Calculated properties

Crystal & Symmetry & Case & Functional & Remark & Result \\
\hline
trigonal Si3Sn5 & P3m1, no. 156 & +1.5% biaxial strain in the (0001) plane, other dimensions held & MACE-MPA-0 (machine-learned potential) & - & strain energy 4.397 meV/atom; average in-plane stress (tensile positive) 1.538 GPa \\
ReS4W & - & nanosheet & PBE & - & WF 4.34 eV \\
cristobalite-type boron phosphate & - & +1.5% biaxial strain in the (001) plane & r2SCAN & - & strain energy 0.794 meV/atom; average in-plane stress (tensile positive) 1.343 GPa \\
monoclinic CNNbTa & Pm, no. 6 & +2% biaxial strain in the (001) plane, other dimensions held & r2SCAN & - & density of electronic states g(E) within roughly 0.2 eV on either side of the Fermi level 0.550 states/eV per atom \\
tetragonal CoO6Sr2Ti & P4/mmm, no. 123 & +3% uniaxial strain along [001] & CHGNet 0.3.0 (machine-learned potential) & - & strain energy 3.698 meV/atom; σ_uniaxial (tensile > 0) 3.662 GPa \\
monoclinic MoSi4W & C2/m, no. 12 & - & SCAN & doubtful: the average over energy may be far from the value at the Fermi level itself, and can even change the other way & density of electronic states g(E) within roughly 0.2 eV on either side of the Fermi level 0.069 states/eV per atom \\
monoclinic AuNi & C2/m, no. 12 & -2% biaxial strain in the (100) plane & PBE & - & V/N 14.0 A^3/atom \\
IrPtGe2 & Pmn21 & -0.8% biaxial strain in the (001) plane & PBEsol & - & V/N 15.6 A^3/atom \\
tetragonal Ga2InN4Sc & P-42m, no. 111 & +2% uniaxial strain along [100], other dimensions held & PBEsol & - & mean nearest-neighbour distance 2.020 Å; shortest bond length from N to its first coordination sphere 1.986 Å; longest N bond length in the first coordination shell 2.154 Å \\
monoclinic magnesium metagermanate & C2/m, no. 12 & +1.5% uniaxial strain along [100], other dimensions held & PBE & - & average electron effective mass 0.34 m₀ \\
tetragonal Al2InN4Sc & I-4, no. 82 & +2% biaxial strain in the (001) plane, other dimensions held & PBE & - & static k value 11.7 \\
monoclinic Al3In3Ni4 & P2/m, no. 10 & - & MACE-MPA-0 (machine-learned potential) & without LO-TO splitting & top zone-centre optical mode 338 cm^-1 \\